Calculated properties

Formula  System  Functional  Ionization potential (IP) [eV]
W₃Se₄S₂  freestanding sheet  optB88-vdW  5.3